Calculations on Zn on Ga's site next to a vacancy of N in wurtzite GaN (P63mc) (net spin 1 μB at charge +1 and 0 μB at charge 0) with HISS (remark: one charge is never the lowest (negative U); this method missed its lab check) yield a (0/+) level relative to the valence band maximum of 1.33 eV and a (0/+) level's depth below the conduction band minimum of 2.73 eV.